First-principles data

With r²SCAN, we obtain for NaSr2Pb2B3N6 (Fmmm, No. 69) a mean nearest-neighbour (NN) distance of lead for a coordination number of 6 of 2.759 Å.
Calculations on Mg2Pb3GeSn2Se8 (C2/m, No. 12) with r²SCAN yield a mean nearest-neighbour (NN) distance of lead for a coordination number of 6 of 3.001 Å and a mean nearest-neighbour (NN) distance of germanium for a coordination number of 6 of 2.863 Å.